DFT results

Compound & System & Theory & Remark & Result \\
\hline
α-cristobalite SiO2(101) with 4.9 single silanols per nm² & C atom (in C12H15HfO; bonded to 3 H and C; one of 2 alike) of the adsorbed product of the step O-Hf(MeCp)2(OMe)* + H2O → O-Hf(MeCp)2(OH)* + MeOH (earlier: Hf(MeCp)2Me(OMe) binds at O-H and loses Me as CH4), coverage 0.61 per nm² & r2SCAN ΔSCF on r2SCAN+rVV10 geometries & not checked against measurements; the product may have lower forms & core-level C 1s binding-energy shift (relative to C bonded to 3 H and C in gaseous Hf(MeCp)2Me(OMe)) 0.23 eV; initial-state part of the C 1s shift (relative to C bonded to 3 H and C in gaseous Hf(MeCp)2Me(OMe)) 0.75 eV; final-state (screening) part of the C 1s shift (relative to C bonded to 3 H and C in gaseous Hf(MeCp)2Me(OMe)) -0.52 eV \\
clean (0001) surface of ruthenium & C atom (bonded to 2 H, O and C) of intact adsorbed EtOH, surface concentration Γ = 0.99 nm⁻² & PBEsol ΔSCF on r2SCAN+rVV10 geometries & not checked against measurements & core-level C 1s binding-energy shift (relative to C bonded to 2 H, O and C in gaseous EtOH, after adding the adsorbate-free surface's work function) -1.00 eV \\
non-crystalline HfO$_{2}$ carrying 6.7 OH per nm² of surface & C atom (bonded to 3 F and C; C-F 1.33 to 1.38 Å, C-C 1.51 Å) of intact adsorbed hexafluoroacetylacetone (enol), surface concentration Γ = 0.84 nm⁻² & PBEsol ΔSCF on r2SCAN+rVV10 geometries & not checked against measurements; one small patch, and a learned potential made the glass; at best metastable, as a reacted form is lower; a bond of the surface opens; less sure, as electrons probably drifted into a level that the hole pulls down & C 1s binding energy shift relative to gas-phase Hhfac (C bonded to 3 F and C, at 1.32, 1.34, 1.35 and 1.54 Å from its heavy neighbors) -1.33 eV \\